r²SCAN+rVV10 predicts that LuMn2PbTe8 in No. 156 (remark: the magnetic order is undecided) has a magnetic moment of 0.0 μ_B/atom. r²SCANh predicts that CaGe2O5 in No. 55 has a magnetic moment of 0.0 μ_B/atom. r²SCAN+rVV10 predicts that GePbSnTe3 in No. 8 has a magnetic moment of 0.0 μ_B/atom. rev-vdW-DF2 predicts that Hf2S in No. 194 has a magnetic moment of 0.0 μ_B/atom. DFT (r2SCAN) predicts that LaMg3Pd2 in No. 191 has a magnetic moment of 0.1 μ_B/atom. r²SCAN+rVV10 predicts that BiNaSe2 in No. 141 has a magnetic moment of 0.0 μ_B/atom. DFT (r2SCAN) gives N5Sc3Zr2 in No. 166 a magnetic moment of 0.0 μ_B/atom. r²SCAN+rVV10 predicts that Bi2NbRb7Sb2 in No. 74 has a magnetic moment of 0.0 μ_B/atom. DFT (r2SCAN) predicts that N4TiZr2 in No. 62 has a magnetic moment of 0.0 μ_B/atom. DFT (r2SCAN) gives BaHgSnSr in No. 216 a magnetic moment of 0.0 μ_B/atom. r²SCAN+rVV10 predicts that BaIrP in P213 has a magnetic moment of 0.0 μ_B/atom. DFT-PBEsol gives Re2AgB3 in P-3m1 a magnetic moment of 0.0 μ_B/atom. DFT (r2SCAN) gives BaCd4Mg2 in No. 139 a magnetic moment of 0.0 μ_B/atom. DFT (r2SCAN) gives Al12CaLa6NaO20Si12Th8 in No. 166 a magnetic moment of 0.0 μ_B/atom. DFT (r2SCAN) predicts that MgO3Pt in No. 161 has a magnetic moment of 0.0 μ_B/atom. r²SCAN+rVV10 predicts that BaMgSi in No. 129 has a magnetic moment of 0.0 μ_B/atom. DFT-PBEsol predicts that RuRhAl2 in Fm-3m has a magnetic moment of 0.0 μ_B/atom. r²SCAN+rVV10 gives Au2PdTe6 in No. 162 a magnetic moment of 0.0 μ_B/atom. hybrid DFT (HSE06) gives Cu4Li2S8TaV in No. 111 a magnetic moment of 0.0 μ_B/atom. hybrid DFT (HSE06) gives P4RuTi in No. 10 a magnetic moment of 0.0 μ_B/atom. DFT (r2SCAN) gives CdHf2N in No. 194 a magnetic moment of 0.0 μ_B/atom. r²SCAN+U predicts that IrKO6SrW in No. 216 has a magnetic moment of 0.0 μ_B/atom. DFT (r2SCAN) gives AlBaO6TiY in No. 7 a magnetic moment of 0.0 μ_B/atom. DFT (r2SCAN) predicts that Al4F24KNa11 in No. 146 has a magnetic moment of 0.0 μ_B/atom. DFT (r2SCAN) gives Zr4Mo3Re3Tc2 in P-6m2 a magnetic moment of 0.0 μ_B/atom. r²SCAN+rVV10 gives Zr(SeO3)2 in R-3 a magnetic moment of 0.0 μ_B/atom. DFT (r2SCAN) predicts that LiMo2N3 in P63/mmc has a magnetic moment of 0.0 μ_B/atom. hybrid DFT (HSE06) gives Ge3Mo2Te in No. 8 a magnetic moment of 0.0 μ_B/atom. DFT (r2SCAN) gives C14 Be2V (remark: the magnetic order is undecided) a magnetic moment of 0.0 μ_B/atom. r²SCAN+rVV10 gives LiBiSiS4 in P4/nbm a magnetic moment of 0.0 μ_B/atom. DFT (r2SCAN) predicts that Hf3O9Y2 in No. 2 has a magnetic moment of 0.0 μ_B/atom. DFT (r2SCAN) gives CaCuO3 in No. 62 a magnetic moment of 0.0 μ_B/atom.